When Ti2AlC4 [Fd-3m, no. 227] (at 9 GPa) is calculated with GGA-PBEsol, the density of states within about 0.4 eV of the Fermi level is 0.458 states/eV per atom.